Within r2SCAN, NaSrNb2O6F (I-4m2, #119) is found to have a size of the Sr NMR quadrupolar coupling CQ of 20.1 MHz, a highest pure quadrupole resonance frequency of strontium of 3.35 MHz, an electric field gradient (EFG) Vzz at niobium nuclei of 5.79 ×10²¹ V/m², a Nb quadrupolar asymmetry parameter ηQ of 0.01, a size of the Nb NMR quadrupolar coupling CQ of 44.8 MHz and a highest pure quadrupole resonance frequency of niobium of 7.46 MHz.
Within r2SCAN+U, ZnNiCrO(PO4)2 (Pnma, #62) is found to have a size of the Ni NMR quadrupolar coupling CQ of 15.7 MHz, a highest pure quadrupole resonance frequency of nickel of 8.84 MHz, an electric field gradient (EFG) Vzz at chromium nuclei of 7.69 ×10²¹ V/m², a Cr quadrupolar asymmetry parameter ηQ of 0.55, a size of the Cr NMR quadrupolar coupling CQ of 27.9 MHz and a highest pure quadrupole resonance frequency of chromium of 14.6 MHz.
Within r2SCAN+U, BaEr2CuO5 (Pnma) is found to have a size of the Cu NMR quadrupolar coupling CQ of 71.7 MHz and a highest pure quadrupole resonance frequency of copper of 35.9 MHz.
intermetallic MgGaSn2 (Cmmm, #65) was studied in r2SCAN, where its size of the Ga NMR quadrupolar coupling CQ equals 5.51 MHz, its highest pure quadrupole resonance frequency of gallium equals 2.76 MHz, its electric field gradient (EFG) Vzz at tin nuclei equals -10.8 ×10²¹ V/m² and its Sn quadrupolar asymmetry parameter ηQ equals 0.37.